formula; system; theory; remark; result
HfO2 in the monoclinic P21/c phase with cation-site fractions of 6.25% Gd and 3.12% Ti and a compensating O-site vacancy fraction of 1.56%; zero external stress, random alloy modelled by one Hf29Gd2TiO63 SQS; r2SCAN+rVV10; not checked against measurements; "arithmetic mean of the Voigt and Reuss bulk moduli 188 GPa; VRH shear modulus 97 GPa"
the reaction CH3N(CH)CHCN(CH3)CH3* → CH3N(CH)CHCN(CH2)CH3* + H* on Co(0001); -; rev-vdW-DF2; -; "d_TS(C-H), breaking bond 1.48 Å; ν_imag of the transition state (magnitude, slab frozen) 1010 1/cm; net Bader charge of the adsorbate at the transition state -1.00 e; ΔZPE‡ (forward) -0.17 eV"
amorphous oxide with a metal composition of In:Ga:Zn = 4:1:1; "In atom (neighbours O at 2.06, 2.08, 2.12, 2.27 and 2.50 Å; nearest metal In at 3.19 Å; 2.26 Å from the defect) at an O vacancy (charge +1; the missing O was bonded to 3 In and 1 Zn; nearest metals In at 2.0 Å, In at 2.3 Å, Zn at 2.4 Å, In at 2.4 Å and Zn at 3.2 Å)"; HSE06 on r2SCAN geometries; "not checked against measurements; a learned potential made the glass; it may ionize in a larger cell; this method's Ga and In couplings were 30 to 70% too small in two measured radicals; the isotropic part lacks core polarization; this form is never the stable one in HSE06"; "¹¹⁵In isotropic hyperfine coupling constant 402 MHz; weakest principal hyperfine coupling to the indium-115 nucleus 390 MHz; ¹¹⁵In hyperfine coupling tensor principal component (intermediate in magnitude) 392 MHz; ¹¹⁵In hyperfine interaction along the principal axis of strongest coupling 423 MHz"
dissociative ionization of gaseous SiCl3(NH3) to SiCl3⁺ + NH3 + 2e⁻ by electron impact; -; B2GP-PLYP-D3(BJ)//ωB97X-D3(BJ); not checked against measurements; thermodynamic energy threshold E_thr at 0 K 8.12 eV
Si dangling bond backed by three Si atoms near the interface of SiO2 on Si0.75Ge0.25(001) under strain to Si; 0.8 Å into the Si0.75Ge0.25 from interface 2, total charge +1, reaction: Si-H + H on an anion → bare Si + H2; HSE06 + transition-state theory with a kT/h prefactor; "one path at one site in one model; the H2 is bound to the site; this method missed its lab check"; "base-10 logarithm of the reverse rate constant (s⁻¹) including zero-point energy at 125 °C 9.6; base-10 logarithm of the reverse rate constant (s⁻¹) including zero-point energy at 400 °C 11.2"
Si2Cl6 on the Si-terminated (111) surface of C54-phase TiSi2; -; detailed balance with unit sticking on r2SCAN+rVV10//rev-vdW-DF2; the same calculation in rev-vdW-DF2 missed its lab check on binding energies; "log10 of the desorption rate constant in s⁻¹ at 200 °C 12.4; log10 of the desorption rate constant in s⁻¹ at 300 °C 13.1; log10 of the desorption rate constant in s⁻¹ at 400 °C 13.6"
AlN; Fe_{i} center; r2SCAN with HSE06 band edges; "a lower state may be missing; such peaks were too low in GaN"; photoluminescence peak energy for radiative recombination of a valence-band hole with the defect in charge state 0 2.52 eV
F on O's site in amorphous Ga-Zn oxide (Ga:Zn = 1:1); at an O site originally bonded to Ga at 1.89 Å, Zn at 1.94 Å, Zn at 1.97 Å, Zn at 2.05 Å; DD-PBE0; "a learned potential made the glass; not checked against measurements; one site in one model; includes a lasting rearrangement of the glass"; "ΔE for filling V_O with ½F2 (q = 0 → +1, E_F = E_CBM, negative if favorable) -3.16 eV; ΔE for filling V_O with ½F2 (q = +2 → +1, E_F = E_CBM, negative if favorable) -6.09 eV"